Calculated properties

At the r²SCAN level, the niobium tungsten silicide NbWSi₄ in P4/mmm, #123 shows a volume of 14 Å³ per atom.
At the r²SCAN level, vanadium(II) oxide in Pm3̄m, #221 shows a theoretical band gap of 0.0 eV.
According to r2SCAN+rVV10, the (213) hafnium fluoride surface in I4/mmm, #139 has an ionization energy of 10.0 eV.
At the r2SCAN+rVV10 level, Ag₉Si₂O₈(NO₃) in P1, #1 shows a volume of 14 Å³ per atom.
At the r²SCAN level, YScTe₂Se₂ in P2₁/c, #14 shows a formation energy of -1.5 eV per atom.
At the r2SCAN, harmonic level, NaBa2Cu3S5 in C2/m shows a top of the phonon spectrum by r2SCAN of 481 cm⁻¹, a lowest phonon among the waves that double the cell (negative if imaginary) by r2SCAN of 27 cm⁻¹, a ratio of the lowest phonon gap's upper edge to its lower (1 if there is no gap) by r2SCAN of 1.59, a root-mean-square displacement of Ba along one axis at 0 K by r2SCAN of 0.0394 Å, a mean frequency of Ba's vibrations by r2SCAN of 91 cm⁻¹ and a mean force constant of Ba by r2SCAN of 77 N/m.
At the r²SCAN level, the palladium aluminum silicide PdAlSi in F4̄3m, #216 shows a width of the hyperbolic range of photon energy of 0.00 eV, a chroma C* of 32, a lightness L* of 58, a redness a* of 31, a yellowness b* of -11 and a least plasma energy over polarisations of 7.45 eV.
At the r2SCAN+U level, Li4MoO5 in I4 shows a shear modulus of 57 GPa and a Young's modulus of 136 GPa.